According to DFT (r2SCAN), a NiRu(110) slab (space group No. 123) (5.4 Å film) has a surface energy γ of 2.81 J/m2. At the DFT (LDA) level, a Ti2SiGe(100) slab (space group No. 12) (8.7 Å film) shows a surface energy γ of 1.36 J/m2. At the DFT (PBEsol) level, a Pb5S3SeTe(11-20) slab (space group No. 160) (6.4 Å film) shows a surface energy γ of 0.50 J/m2. According to MACE-MPA-0 (machine-learned potential), a PtPdSi2(010) slab (space group No. 26) (6.1 Å film) has a surface energy γ of 1.70 J/m2.